Calculated properties

r²SCAN predicts that CuCaP2O7(001) surface (P2_1/c, monoclinic) (terminated by O over Ca, from the bulk band edges) has an ionization potential of 6.8 eV. r²SCAN gives ZnMgO2(100) surface (Pmc2_1, orthorhombic) (terminated by MgO over ZnO, from the bulk band edges) an ionization potential of 5.4 eV. HSE gives C5H10N7NaO2(010) surface (P-1, triclinic) (terminated by H over O, from the bulk band edges) an ionization potential of 7.5 eV. HSE predicts that the (001) surface of keatite (SiO2) (P43212) (ending in half a plane of O over half a plane of O, O, 3 Si, O, 2 O, 2 O, O, 3 Si, O, 2 O, 2 O, O, 3 Si, O and 2 O, from the bulk band edges) has an ionization potential of 11.0 eV. As measured, SiO2 (amorphous) has an ionisation energy of 9.4 eV. HSE gives the (20-1) surface of C8H14N2O9Sr (C2/c) (ending in O (out of H2O) over C, C, H2O, HO2, C, H, N, HO, C, SrC2H4O, C, HO, N, H, C, HO2, H2O, C, C, H2O and HO2, from the bulk band edges) an ionization potential of 7.4 eV. HSE gives Mo2Ta2O11(0001) surface (R-3m, rhombohedral) (terminated by O over Mo, from the bulk band edges) an ionization potential of 9.8 eV. HSE gives the (100) surface plane of stephanite (Ag5SbS4) (terminated by S over 2 Ag, from the bulk band edges) an ionization potential of 5.7 eV. r²SCAN+rVV10 predicts that C12H10O2PbS2(102) surface (P2_1/c, monoclinic) (terminated by a half-occupied layer of H over a half-occupied layer of H, a half-occupied layer of HC, a half-occupied layer of C, a half-occupied layer of CS, a half-occupied layer of C, a half-occupied layer of C, a half-occupied layer of O, a half-occupied layer of PbH2C2, a half-occupied layer of O, a half-occupied layer of C, a half-occupied layer of C, a half-occupied layer of CS, a half-occupied layer of C, a half-occupied layer of HC, a half-occupied layer of H, a half-occupied layer of H and H, from the bulk band edges) has an ionization potential of 5.0 eV. HSE gives W2InLiO8(010) surface (C2/c, monoclinic) (terminated by 4 O over In, from the bulk band edges) an ionization potential of 8.3 eV. r²SCAN gives dolomite CaMgC2O6(0001) surface (R-3, rhombohedral) (terminated by a half-occupied layer of Ca over CO3, from the bulk band edges) an ionization potential of 6.1 eV. HSE gives the (111) surface of Cu2Ti3O8 (C2/m) (ending in O over CuTiO2, from the bulk band edges) an ionization potential of 8.1 eV. r²SCAN+rVV10 gives the (10-10) surface of MgZnSe2 (P3m1) (ending in ZnSe over MgSe, from the bulk band edges) an ionization potential of 6.5 eV.